Within r2SCAN meta-GGA, W3MoMn8 (P3m1) is found to have a magnetization M of 0.0 Bohr magnetons per atom.